CH3NC(CH2)NCH2* dissociation to CH3NC(CH2)N* + CH2* on NiSi2(111)-Si was studied in RPBE//rev-vdW-DF2, where its activation energy from the adsorbed reactant equals 1.20 eV.
Within RPBE//rev-vdW-DF2, the cleavage of adsorbed CCCC into 2 surface-bound C2 fragments on the silicon-terminated (011) surface of IrSi (unit cell with b < a < c) is found to have an activation energy from the adsorbed reactant of 1.69 eV.
cleavage of a bond to Cl in SiCl2N(C(CH3)(NCH3))(CH3)* forming SiClN(C(CH3)(NCH3))(CH3)* and Cl* on NiSi(111) terminated by a mixed Ni/Si layer was studied in RPBE//rev-vdW-DF2, where its activation energy from the adsorbed reactant equals 0.14 eV.
Within optB88-vdW//rev-vdW-DF2, the reaction cyclo[CH2CH2CH2CH2CH]* → cyclo[CH2CH2CH2CHCH]* + H* on Al-terminated Al3Ti(110) (remark: the same calculation in rev-vdW-DF2 missed its lab check) is found to have an activation energy from the adsorbed reactant of 1.11 eV.
CH3CHCH2* dissociation into CH3CHCH* and H* on the Si-terminated C49-TiSi2(021) surface (a < c < b) was studied in optB88-vdW//rev-vdW-DF2 (remark: the same calculation in rev-vdW-DF2 missed its lab check; the barrier may be too low, as DFT didn't follow the whole path), where its activation energy from the adsorbed reactant equals 0.90 eV and its transition-state energy referenced to the vapour-phase reactant equals -0.19 eV.
the elementary step Rh(CH3CH(CH2)CH3)F3* → RhF3* + CH3CH(CH2)CH3* over Al–Rh-terminated RhAl(110) was studied in RPBE//rev-vdW-DF2 (remark: an earlier saddle may be higher), where its activation energy from the adsorbed reactant equals 1.13 eV.
the dissociation of adsorbed Al(CH3)2Cl into adsorbed Al(CH3)2 and Cl on Rh(211) was studied in rev-vdW-DF2 (remark: this method missed its lab check; it probably has a faster way to split), where its activation energy from the adsorbed reactant equals 0.06 eV and its transition-state energy referenced to the vapour-phase reactant equals -2.44 eV.
the dissociation of adsorbed CH3NCH2 into adsorbed CH3NCH and H on Mo(321) was studied in rev-vdW-DF2 (remark: this method missed its lab check), where its activation energy from the adsorbed reactant equals 0.46 eV and its transition-state energy referenced to the vapour-phase reactant equals -2.19 eV.
Within rev-vdW-DF2, the reaction Ru(EtCp)2* → Ru(EtCp)* + (EtCp)* on Ru(10-11) (remark: this method missed its lab check; the saddle is mainly another motion than the bond's breaking) is found to have an activation energy from the adsorbed reactant of 1.39 eV and a transition-state energy referenced to the vapour-phase reactant of -0.28 eV.
the Ti(NH3)Br* fragmentation step giving TiBr* + NH3* on a TiN(100) slab with an N/Ti mixed termination was studied in r²SCAN+rVV10//rev-vdW-DF2 (remark: the same calculation in rev-vdW-DF2 missed its lab check), where its activation energy from the adsorbed reactant equals 0.45 eV.
Al(CH3)I2* → Al(CH3)I* + I* on the Al-terminated Al3Ta(110) surface was studied in r²SCAN+rVV10//rev-vdW-DF2 (remark: the same calculation in rev-vdW-DF2 missed its lab check), where its activation energy from the adsorbed reactant equals 0.37 eV and its transition-state energy referenced to the vapour-phase reactant equals -1.94 eV.
Within RPBE//rev-vdW-DF2, the elementary step Ta(CH3)2(NH3)Cl2(ad) → Ta(CH3)(NH3)Cl2(ad) + CH3(ad) on ε-TaN(10-11) terminated by N atoms is found to have an activation energy from the adsorbed reactant of 0.53 eV.
Within r²SCAN+rVV10//rev-vdW-DF2, the reaction CH3CH* → CH3C* + H* on Al/Ir-terminated IrAl(110) (remark: the same calculation in rev-vdW-DF2 missed its lab check) is found to have an activation energy from the adsorbed reactant of 0.59 eV.
CH3CH2CH2* → CH3CHCH2* + H* on the Si-terminated CoSi2(111) surface was studied in rev-vdW-DF2 (remark: this method missed its lab check), where its activation energy from the adsorbed reactant equals 1.14 eV.
Within optB88-vdW//rev-vdW-DF2, the reaction CH2CH* → CH2* + CH* on Ru/Si-terminated CsCl-type RuSi(110) (remark: the same calculation in rev-vdW-DF2 missed its lab check) is found to have an activation energy from the adsorbed reactant of 1.56 eV.
the dissociation of adsorbed SiH2CH3 into adsorbed SiHCH3 and H on Ni(111) was studied in rev-vdW-DF2 (remark: this method missed its lab check), where its activation energy from the adsorbed reactant equals 0.01 eV.